r²SCAN predicts that orthorhombic Au$_2$Ag$_2$Pd (Pmmn) (superlattice, 2/2 stacking) has a ΔH$_f$ of -0.09 eV/atom.
r²SCAN gives tetragonal NiIr$_3$La$_2$As$_4$ (P$\bar{4}$m2) a ΔH$_f$ of -0.91 eV/atom.
OFR2 predicts that trigonal Co$_6$Nb$_4$SiGe (P$\bar{3}$m1) (superlattice, 1/1 stacking) (remark: doubtful: it includes the strain energy of another functional's geometry) has a ΔH$_f$ of -0.40 eV/atom.
DFT-LDA gives hexagonal Ga$_2$Sc (P6/mmm) (remark: doubtful: it includes the strain energy of another functional's geometry) a ΔH$_f$ of -0.61 eV/atom.
PET-OMAD-S (machine-learned potential) predicts that monoclinic ZrHfSc$_6$ (Pm) (superlattice, 1/1 stacking) has a ΔH$_f$ of 0.00 eV/atom.
DFT-LDA gives HgInGaS4 (P2) (2 + 2 superlattice) (remark: doubtful: it includes the strain energy of another functional's geometry) a ΔH$_f$ of -0.60 eV/atom.
PET-MAD-S 1.6 (machine-learned potential) gives monoclinic NbAs$_2$ (C2/m) a ΔH$_f$ of -0.61 eV/atom.
GGA-PBEsol predicts that orthorhombic AlAg$_2$Sr (Cmcm) has a ΔH$_f$ of -0.23 eV/atom.
r²SCAN predicts that LaAuInGa2 (Imm2) has a ΔH$_f$ of -0.69 eV/atom.
RPA@r2SCAN predicts that CoPdB2 (Pmc21) (1 + 1 superlattice) (remark: doubtful: it includes the strain energy of another functional's geometry) has a ΔH$_f$ of -0.03 eV/atom.
GGA-PBEsol gives IrO2 (Pa-3) a ΔH$_f$ of -0.82 eV/atom. Experimentally, IrO2 (P42/mnm) has a formation enthalpy of -242.7 kJ/mol (298.15 K).
HSE gives ScCo2Al2 (I4/mmm) (remark: doubtful: it includes the strain energy of another functional's geometry) a ΔH$_f$ of -0.16 eV/atom.
HSE predicts that TiGaRuIr (F-43m) (1 + 1 superlattice) (remark: doubtful: it includes the strain energy of another functional's geometry) has a ΔH$_f$ of -1.06 eV/atom.
HSE predicts that monoclinic Y$_2$SrS$_4$ (P2/m) has a ΔH$_f$ of -2.33 eV/atom.
GGA-PBEsol predicts that trigonal Cu$_2$Ni$_2$Sr$_2$SiGe (P3m1) (superlattice, 1/1 stacking) has a ΔH$_f$ of -0.38 eV/atom.
HSE gives hexagonal RuHfGe (P$\bar{6}$m2) a ΔH$_f$ of -0.69 eV/atom.
mBEEF predicts that hexagonal GaPt$_2$V (P6$_3$/mmc) (remark: doubtful: it includes the strain energy of another functional's geometry) has a ΔH$_f$ of -0.60 eV/atom.
r2SCAN+SOC gives VRh (Cmmm) a ΔH$_f$ of -0.44 eV/atom.
HSE predicts that tetragonal Ag$_2$Au$_8$NbTa (P4/mmm) (superlattice, 1/1 stacking) (remark: doubtful: it includes the strain energy of another functional's geometry) has a ΔH$_f$ of -0.06 eV/atom.
LAK gives orthorhombic IrNiGe$_2$ (Pmc2$_1$) (superlattice, 1/1 stacking) a ΔH$_f$ of -0.26 eV/atom.
r²SCAN predicts that orthorhombic Bi$_2$Pt$_2$Rb$_3$CsSb$_2$ (Amm2) (superlattice, 1/1 stacking) has a ΔH$_f$ of -0.53 eV/atom.
RPA@r2SCAN predicts that Be4CoAl (F-43m) has a ΔH$_f$ of -0.33 eV/atom.
DFT-LDA predicts that hexagonal CrC (P6$_3$/mmc) (remark: doubtful: it includes the strain energy of another functional's geometry) has a ΔH$_f$ of -0.06 eV/atom.
r²SCAN predicts that tetragonal PbSnCo (P4/mbm) (superlattice, 1/1 stacking) has a ΔH$_f$ of 0.27 eV/atom.
PET-MAD-S 1.6 (machine-learned potential) gives monoclinic W$_2$Ti$_2$C$_3$ (C2/m) a ΔH$_f$ of -0.64 eV/atom.
HSE gives hexagonal HgAs$_2$ (P6$_3$/mmc) (remark: doubtful: it includes the strain energy of another functional's geometry) a ΔH$_f$ of 0.05 eV/atom.
r²SCAN predicts that tetragonal Cu$_3$CoMg$_4$ (P4/mmm) has a ΔH$_f$ of 0.01 eV/atom.
PET-OMat-S (machine-learned potential) predicts that tetragonal Cd$_2$Zn$_4$NiFe (P4/mmm) has a ΔH$_f$ of 0.07 eV/atom.
optB88-vdW predicts that cubic Cu$_4$RhTi (F$\bar{4}$3m) has a ΔH$_f$ of -0.16 eV/atom.
HSE gives Sr2GaNbO6 (Fm-3m) a ΔH$_f$ of -2.84 eV/atom.
r²SCAN predicts that Cu3Al (Pmmn) has a ΔH$_f$ of -0.20 eV/atom. Experimentally, Cu3Al (phase not stated) has a formation enthalpy of -16.8 kcal/mol, or -0.182 eV/atom (298 K).
r2SCAN+D3(BJ) predicts that orthorhombic AuAgF$_4$ (Pmmn) (superlattice, 2/2 stacking) has a ΔH$_f$ of -1.07 eV/atom.